First-principles data

Formula; Case; Theory; Remark; Activation energy from the adsorbed state [eV]; Transition state energy E_TS referenced to the non-interacting reactants [eV]; Activation barrier for the reverse reaction, starting from the adsorbed products [eV]
α-cristobalite SiO2(101) with 4.9 single silanols per nm²; "reaction O-Si(SiCl3)Cl2* + NH3 → O-SiCl2(NH2)* + SiHCl3 (co-reactant's ligand exchange; following O-H* + Si2Cl6 → O-Si(SiCl3)Cl2* + HCl; the grafted Si is bonded to one O of the surface; SiCl3 = trichlorosilyl), 1.63 nm² cell"; rev-vdW-DF2//r²SCAN+rVV10; r2SCAN+rVV10 missed its lab check on barriers; 1.02; 0.39; 1.26